Simulation summary

[scalar-relativistic r2SCAN] Hf–Tl pair (neutral atoms, isolated), pair energy minus the sum of the isolated-atom energies, lowest state found (remark: not checked against measurements; lacks spin-orbit coupling, which matters here): interatomic potential at 2 Å = 4.544 eV, interatomic potential at 2.2 Å = 1.170 eV, interatomic potential at 2.4 Å = -0.461 eV, interatomic potential at 2.6 Å = -1.180 eV
[scalar-relativistic ωB97M-V] Hf–Hg pair (neutral atoms, isolated), pair energy minus the sum of the isolated-atom energies, lowest state found (remark: not checked against measurements; lacks spin-orbit coupling, which matters here): interatomic potential at 1.1 Å = 198.8 eV, interatomic potential at 1.2 Å = 128.1 eV, interatomic potential at 1.3 Å = 83.95 eV, interatomic potential at 1.4 Å = 55.81 eV, interatomic potential at 1.5 Å = 37.58 eV, interatomic potential at 1.6 Å = 25.57 eV
[scalar-relativistic PBE0] Ta–Pb pair (neutral atoms, isolated), pair energy minus the sum of the isolated-atom energies, lowest state found (remark: not checked against measurements; lacks spin-orbit coupling, which matters here): interatomic potential at 2 Å = 3.469 eV, interatomic potential at 2.2 Å = 0.041 eV, interatomic potential at 2.4 Å = -1.508 eV